1. Nb₃ReSe₈, Ta-for-Nb substitution (site 3 of 3) in a sheet, 1 of 9 replaced: HSE06 hybrid DFT (remark: doubtful: the cell isn't fully relaxed) substitution energy 0.1 eV
2. CaRhN (P4/mmm), Cl-for-N substitution, 1 of 8 replaced: SevenNet-l3i5 (machine-learned potential) (remark: doubtful) substitution energy 0.1 eV
3. In₃SeF₇ (P3m1): DFT-LDA shear modulus (Hill average) 9.73 GPa, Young's modulus (Hill average) 25.26 GPa, elastic constant C11 74.50 GPa, elastic constant C12 25.21 GPa, elastic constant C13 4.81 GPa
4. ytterbium hexaboride(110) slab (Pm3̄m), 8.7-Å-thick slab: PET-OMat-S (machine-learned potential) surface energy 2.3 J/m2
5. Sc6Zn5Sn (Cmmm), (010) surface, 14.2 Å film: PET-MAD-S 1.6 (machine-learned potential) surface energy 1.6 J/m2
6. potassium tetrafluorobromate(III) (I4/mcm), Se-for-F substitution, 1 of 16 replaced: r2SCAN+rVV10 (remark: doubtful) calculated widest gap near the Fermi level 1.951 eV
7. MgScPd₄Sn₂(112̄0) slab (R3̄m), 6.8-Å-thick slab: r2SCAN+SOC work function 4.3 eV
8. Pd₂AsTe, (112̄0)-oriented slab, ca. 8 Å thick, outermost tellurium exchanged for sulfur: DFT-LDA work function 5.3 eV